- cubic As2Br3Cd4 (space group Pa-3): optB88-vdW ΔE_f -0.52 eV/atom